Calculated properties

smirnite (Bi$_2$O$_2$(TeO$_3$)), point defect Bi$_{\mathrm{Te}}$, growth conditions giving the lowest defect formation energy by r2SCAN+rVV10 with HSE06 band edges (remark: further charges may be stable) → energy of defect formation with the Fermi level at the gap centre 0.76 eV